Simulation summary

Formula, Symmetry, Case, Theory, Remark, Result, measured
TiWC, P3m1, -1% biaxial strain in the (10-10) plane, TPSS, -, density of states within about 0.2 eV of the Fermi level 0.323 states/eV per atom; mean Fermi velocity 2.270 10⁵ m/s, -
β′-AgZn, "Pm-3m, #221", "under biaxial strain of +2% in the (001) plane, other dimensions fixed", DFT (PBEsol), -, density of states within about 0.2 eV of the Fermi level 0.250 states/eV per atom; mean Fermi velocity 14.00 10⁵ m/s, -
trigonal NiAgIn, "P3m1, #156", "ε_[1-100] = -2%, uniaxial", DFT (PBE), -, density of states within about 0.2 eV of the Fermi level 0.491 states/eV per atom, -
VZrSe4, -, two-dimensional (2D) nanosheet, PW91, -, density of states within about 0.2 eV of the Fermi level 0.501 states/eV per atom; spin polarisation near the Fermi level 82.07 %; largest spin moment on one atom 1.174 μB, -
cubic Ba2AsSbS6, "Fm-3m, #225", in the unit cell of Ba2ScSbS6, DFT-LDA, -, density of states within about 0.2 eV of the Fermi level 0.454 states/eV per atom, -
cubic lanthanum hexaboride, "Pm-3m, #221", -, DFT (PBEsol), -, density of states within about 0.2 eV of the Fermi level 0.130 states/eV per atom; shear modulus (Hill average) 134.7 GPa; Young's modulus (Hill average) 323.6 GPa; elastic constant C11 489.5 GPa; elastic constant C12 26.02 GPa; elastic constant C44 92.14 GPa, "Young's modulus 479 GPa (298 K), C11 453 GPa, C12 18.2 GPa (single crystal, 300 K, sound velocity), C44 90.1 GPa (single crystal, 300 K, sound velocity)"
ZrWSi2, Pmmm, at 3 GPa, DFT (r2SCAN), -, density of states within about 0.2 eV of the Fermi level 0.510 states/eV per atom; mean Fermi velocity 5.856 10⁵ m/s, -
orthorhombic Cu2OBr2, "Pmmm, #47", -, rev-vdW-DF2, -, density of states within about 0.2 eV of the Fermi level 1.147 states/eV per atom; spin polarisation near the Fermi level -43.84 %; largest spin moment on one atom 0.295 μB, -
LuNbSe6, Pm, at 1 GPa, DFT (PBEsol), -, density of states within about 0.2 eV of the Fermi level 0.247 states/eV per atom, -
rhombohedral Ta5C2N3, "R-3m, #166", -, DFT (r2SCAN), -, density of states within about 0.2 eV of the Fermi level 0.372 states/eV per atom, -
hexagonal carborundum, "P-6m2, #187", -, DFT (PBEsol), -, density of states within about 0.2 eV of the Fermi level 0.284 states/eV per atom; mean Fermi velocity 10.84 10⁵ m/s; energy relative to the R3m structure 1234 meV/atom, -
rhombohedral ordered In0.8Ga0.2Sb, "R3m, #160", -, DFT (r2SCAN), doubtful, density of states within about 0.2 eV of the Fermi level 0.016 states/eV per atom, -
monoclinic Pd3PtGe2Si2, "Pm, #6", -, DFT (PBE), -, density of states within about 0.2 eV of the Fermi level 0.301 states/eV per atom, -
cubic TiGe2TaO6, "Fm-3m, #225", -, MS2, -, density of states within about 0.2 eV of the Fermi level 0.427 states/eV per atom, -
ordered Zr0.5Ti0.5Te2, -, two-dimensional (2D) nanosheet, WC, -, density of states within about 0.2 eV of the Fermi level 0.419 states/eV per atom, -
cubic PdPt3, "Pm-3m, #221", -, rSCAN, -, density of states within about 0.2 eV of the Fermi level 1.618 states/eV per atom; mean Fermi velocity 3.336 10⁵ m/s, -
AgGeAs, P42/mmc, -, DFT (PBEsol), doubtful, density of states within about 0.2 eV of the Fermi level 0.251 states/eV per atom, -
B1 tantalum monocarbide, -, "ε_[111] = -1%, uniaxial", LAK, -, density of states within about 0.2 eV of the Fermi level 0.288 states/eV per atom; mean Fermi velocity 10.44 10⁵ m/s, -
orthorhombic LuGaPb, "Imma, #74", -, DFT (PBE), -, density of states within about 0.2 eV of the Fermi level 0.575 states/eV per atom, -
monoclinic ZrW2TiSi4, "Pm, #6", (001)-plane biaxial strain: -0.75%, DFT (PBE), -, "density of states within about 0.2 eV of the Fermi level 0.677 states/eV per atom; energy relative to the unstrained cell 1.669 meV/atom; mean in-plane stress, positive in tension -2.307 GPa", -
monoclinic SnPtSe4, "P2/m, #10", -, PBE+D3(BJ), doubtful, density of states within about 0.2 eV of the Fermi level 0.085 states/eV per atom, -
cubic gold, "Fm-3m, #225", -, PBE+D3(BJ), -, density of states within about 0.2 eV of the Fermi level 0.285 states/eV per atom; mean Fermi velocity 13.44 10⁵ m/s, -
SnNb2S6, -, two-dimensional (2D) nanosheet, SCAN, -, density of states within about 0.2 eV of the Fermi level 0.164 states/eV per atom, -
HfZrTi2N4, Pmmm, "+1.6% biaxial strain in the (010) plane, other dimensions held", PW91, -, density of states within about 0.2 eV of the Fermi level 0.434 states/eV per atom, -